Computed values

formula; space group; system; theory; remark; surface energy [J m-2]
(101) orthorhombic antimony triselenide surface; -; -; r2SCAN+rVV10; -; 0.27
Mo-Ru compound MoRu3; P-6m2, No. 187; (20-21) slab; r2SCAN; -; 2.95
La-Cu-Ga compound La2Cu2Ga; Immm, No. 71; (010) slab; r2SCAN; -; 0.90
titanium palladium antimonide Ti2Pd9Sb; P4/mmm, No. 123; (001) slab; r2SCAN; -; 1.25
potassium carbide (K2C2); I41/acd, No. 142; (213) slab; r2SCAN; perhaps lowered by a distortion; 0.32
barium yttrium oxide Ba2Y2O5; Pbam, No. 55; (010) slab; r2SCAN; -; 0.57
(203) Tl3GeTe3 surface; P-1, No. 2; -; r2SCAN+rVV10; -; 0.31
Na2PdS2; Cmc21; (001) surface; r2SCAN+rVV10; -; 0.41
(001) Ca2Ge7O16 surface; P-4b2, No. 117; -; r2SCAN; -; 1.29
scandium vanadate (ScVO4); Cmcm, No. 63; (112) slab; r2SCAN; -; 0.65
GdO; Fm-3m; (111) surface; r2SCAN; -; 0.81
Co-Pd compound CoPd; P4/mmm, No. 123; (201) slab; r2SCAN; -; 1.85